formula  space group  case  functional  remark  result  expt.
InAu4Mn3  I4/mmm, #139  -  MACE-MPA-0 (machine-learned potential)  not the ground state  minimum optical phonon frequency ω_min at the Γ point (imaginary modes negative) 44.46 cm^-1  -
GeSi5  P-3m1, #164  -1% uniaxial strain along [0001]  r2SCAN  -  minimum optical phonon frequency ω_min at the Γ point (imaginary modes negative) 61.61 cm^-1  -
ZrHfSi2  P4/mmm, #123  -  r2SCAN  -  minimum optical phonon frequency ω_min at the Γ point (imaginary modes negative) 99.40 cm^-1  -
HfLi2Rb2Te4  C2/m, #12  -  PET-OMat-S (machine-learned potential)  -  minimum optical phonon frequency ω_min at the Γ point (imaginary modes negative) 31.70 cm^-1  -
C5H10N2Se2  C2/c, #15  -  rVV10  -  minimum optical phonon frequency ω_min at the Γ point (imaginary modes negative) 14.77 cm^-1  -
Bi2LuLi3  P-3m1, #164  -  SevenNet-0 (machine-learned potential)  -  minimum optical phonon frequency ω_min at the Γ point (imaginary modes negative) 62.11 cm^-1  -
ZnNi4O8  R-3m, #166  -  CHGNet 0.3.0 (machine-learned potential)  -  minimum optical phonon frequency ω_min at the Γ point (imaginary modes negative) 100.9 cm^-1  -
Al3GaNb2  R-3m, #166  -  BEEF-vdW  -  minimum optical phonon frequency ω_min at the Γ point (imaginary modes negative) 92.10 cm^-1  -
BaZn7O8  P3m1  -  MACE-MPA-0 (machine-learned potential)  -  minimum optical phonon frequency ω_min at the Γ point (imaginary modes negative) 66.57 cm^-1  -
AgNiZrSi2  I-4m2, #119  -  HSE06  -  minimum optical phonon frequency ω_min at the Γ point (imaginary modes negative) 98.33 cm^-1  -
Bi4Sb2S9  Cm, #8  -  PET-OMat-S+D3(BJ) (machine-learned potential)  -  minimum optical phonon frequency ω_min at the Γ point (imaginary modes negative) 44.00 cm^-1  -
Nb3Ta5  Im-3m, #229  -  r2SCAN  -  minimum optical phonon frequency ω_min at the Γ point (imaginary modes negative) 97.66 cm^-1  -
Cu5Ru  P4/mmm, #123  -  PBEsol  -  minimum optical phonon frequency ω_min at the Γ point (imaginary modes negative) 86.56 cm^-1  -
Al4NiCo5Ti2  I4/mmm, #139  -  PET-OMat-S (machine-learned potential)  -  minimum optical phonon frequency ω_min at the Γ point (imaginary modes negative) 140.4 cm^-1  -
CO2  R-3c, #167  at 2 GPa  PET-OMAD-S+D3(BJ) (machine-learned potential)  -  minimum optical phonon frequency ω_min at the Γ point (imaginary modes negative) 34.54 cm^-1  -
GaAlAg2S4  I-42m, #121  -  MACE-MPA-0 (machine-learned potential)  -  minimum optical phonon frequency ω_min at the Γ point (imaginary modes negative) 46.08 cm^-1  -
RhLaP  P63/mmc, #194  -  PET-OMAD-S (machine-learned potential)  -  minimum optical phonon frequency ω_min at the Γ point (imaginary modes negative) 50.31 cm^-1  -
Lu2MgSiO6  R-3, #148  -  MACE-MPA-0 (machine-learned potential)  -  minimum optical phonon frequency ω_min at the Γ point (imaginary modes negative) 91.29 cm^-1  -
Zr5Al15La3O37  Cc, #9  -  PBEsol  doubtful: the cell isn't fully relaxed  minimum optical phonon frequency ω_min at the Γ point (imaginary modes negative) 58.72 cm^-1  -
In2Ga2As3Sb  P3m1, #156  -  HISS  -  minimum optical phonon frequency ω_min at the Γ point (imaginary modes negative) 41.38 cm^-1  -
CuCo3Ta2  R-3m, #166  -  PBEsol  -  minimum optical phonon frequency ω_min at the Γ point (imaginary modes negative) -83.11 cm^-1  -
GaAlNi4Ti2  P4/mmm, #123  -  PET-OMat-S (machine-learned potential)  -  minimum optical phonon frequency ω_min at the Γ point (imaginary modes negative) 96.66 cm^-1  -
Nb2Sr2O7  C2/m, #12  -  PBEsol  -  minimum optical phonon frequency ω_min at the Γ point (imaginary modes negative) 84.76 cm^-1; ⟨ε∞⟩ 3.465; mean long-wavelength refractive index 1.861  Nb2Sr2O7 (Cmc21): refractive index 2.17 (at 589 nm, greatest principal value)
Pb2HfBaO6  F-43m, #216  -  MACE-MPA-0 (machine-learned potential)  -  minimum optical phonon frequency ω_min at the Γ point (imaginary modes negative) -156.3 cm^-1  -